Simulation summary

Q: What does HSE06+D3 give for rock salt KI?
A: The electronic permittivity is 2.82.
In experiments on it, the electronic permittivity is 2.69 (rock-salt, square of optical refractive index).

Task: estimate the r²SCAN result for cubic LiI (crystal structure from r2SCAN with D4 dispersion).
Answer: electronic permittivity 3.85
In the lab, it shows an electronic permittivity of 3.8.

Task: estimate the HSE06+D3 result for rutile ZnF2 (space group P42/mnm).
Answer: electronic permittivity 2.30

Q: What does r²SCAN give for ZrSe<sub>3</sub> (space group P2<sub>1</sub>/m) (at the r2SCAN+rVV10 geometry)?
A: The electronic permittivity is 9.30.

Q: What does HSE give for perovskite ZrBaS<sub>3</sub> (space group Pnma)?
A: The electronic permittivity is 7.55.

Task: estimate the HSE result for BN (space group F-43m) (on the r2SCAN structure) (remark: on the structure from r²SCAN).
Answer: electronic permittivity 4.41
Experiment gives it an electronic permittivity of 4.5 (cubic, 300 K).

Task: estimate the PBE+D3 result for AlGdO<sub>3</sub> perovskite (space group Pnma).
Answer: electronic permittivity 4.52

Task: estimate the B3LYP result for ErFeO3 (space group Pnma).
Answer: electronic permittivity 5.26

Q: What does LDA give for beryl (Al<sub>2</sub>Be<sub>3</sub>Si<sub>6</sub>O<sub>18</sub>)?
A: The electronic permittivity is 2.54.

Task: estimate the revPBE+D3 result for euclase (BeAlSiO<sub>5</sub>H).
Answer: electronic permittivity 2.87

Q: What does BLYP give for NbTbBa<sub>2</sub>O<sub>6</sub> (space group I4/m)?
A: The electronic permittivity is 4.70.

Q: What does r2SCANh give for rock-salt CaO (space group Fm-3m)?
A: The electronic permittivity is 3.37.
Measurements on CaO (Fm-3m) find an electronic permittivity of 3.28 (square of refractive index).

Task: estimate the GGA-PBEsol result for ZrO<sub>2</sub> (space group P4<sub>2</sub>/nmc) (r²SCAN-relaxed geometry) (remark: on the structure from r²SCAN).
Answer: electronic permittivity 5.56
Experiment gives ZrO2 (P42/nmc) an electronic permittivity of 4.9 (tetragonal, average over directions).

Q: What does RPBE give for thenardite (Na2SO4) (space group Fddd)?
A: The electronic permittivity is 2.17.

Task: estimate the revPBE+D3 result for tetragonal spinel LiZnNbO4 (space group P4322).
Answer: electronic permittivity 4.52

Task: estimate the GGA-PBE result for NiBaF<sub>4</sub> (space group Cmc2<sub>1</sub>).
Answer: electronic permittivity 3.00